First-principles data

When yttrium magnesium iron carbide (Y₂MgFeC) (space group #123) is calculated with r2SCAN meta-GGA, the interband ε2 (0.5 eV) is 40, the interband ε2 (0.75 eV) is 30, the interband ε2 (1 eV) is 16, the interband ε2 (1.25 eV) is 12, the interband ε2 (1.5 eV) is 13 and the interband ε2 (2 eV) is 19. When Na₂Tl₂P₂S₆ (space group #12) is calculated with r2SCAN+rVV10, the energy above hull is 15 meV/atom, the cohesive energy is 3.45 eV/atom, the density is 3.90 g/cm³ and the formation energy with spin-orbit coupling is -0.712 eV/atom. When Au2Pb (space group Fd-3m) is calculated with r2SCAN meta-GGA, the interband ε2 (3 eV) is 13 and the interband ε2 (5 eV) is 7.0. We ran r2SCAN meta-GGA on Cu6SnWS8 (space group P-4m2) and found that its plasma frequency is 0.23 eV, its rms Fermi velocity is 1.41 ×10⁵ m/s, its lowest plasma frequency is 0.22 eV and its highest plasma frequency is 0.23 eV. We ran r2SCAN meta-GGA on the Sr-Ag-Au-In compound SrAgAu₂In (space group #119) and found that its bulk modulus is 70 GPa. When yttrium magnesium carbide (Y₃Mg₂C) (space group #65) is calculated with r2SCAN meta-GGA, the permittivity at 633 nm (ε1) is -4.0 and the permittivity at 633 nm (ε2) is 14. We ran r2SCAN+rVV10 on ordered AgGaTe₀.₅Se₁.₅ (space group #5) and found that its mean electron mass is 0.10 m_e. When V4FeGaC2 (space group P-6m2) is calculated with r2SCAN meta-GGA, the electrons per atom (filled shells, Ga 4p) is 2.3, the band centre from the Fermi level (filled shells, Ga 4p) is -3.54 eV, the electrons per atom (filled shells, C 2p) is 3.3 and the band centre from the Fermi level (filled shells, C 2p) is -4.58 eV. When zirconium gold nitride (Zr₃AuN) (space group #221) is calculated with r2SCAN meta-GGA, the reflectance (450 nm) is 55 %, the reflectance (550 nm) is 51 %, the reflectance (633 nm) is 51 % and the reflectance (650 nm) is 51 %. We ran r2SCAN+rVV10 shifted to the HSE06 gap on Ba₄AsS₂Br (space group #10) and found that its calculated onset above band gap is 0.16 eV, its onset of direct absorption at 10 per μm is 2.36 eV, its direct absorption at 589 nm is 8.1 per μm and its efficiency of an ideal solar cell 0.5 μm thick by direct absorption is 26.4 %. When V13Ga3 (space group Amm2) is calculated with r2SCAN meta-GGA, the net moment is 0.00 μB/atom. When cerium yttrium chloride (CeYCl₅) (space group #11) is calculated with r2SCAN+U, the volume is 26.3 Å³/atom.